Computed values

PBEsol on HSE06 geometries predicts that a pair made of an oxygen vacancy and carbon incorporated on the oxygen sublattice in polar orthorhombic hafnium dioxide in Pca2_1, orthorhombic (charge +3, spin 1/2, on the O site with 3 Hf at a mean 2.10 Å and the O site with 4 Hf at a mean 2.18 Å, about C1 symmetry, nucleus: Hf with 7 O at 2.03 to 2.26 Å, 4.72 Å from the atom with the most spin) (remark: the electron may be partly the host's own; the isotropic part lacks core polarization) has an isotropic component of the ¹⁷⁷Hf hyperfine tensor of 16.0 MHz and a ¹⁷⁷Hf anisotropic hyperfine parameter b (A∥ = a + 2b) of 0.89 MHz.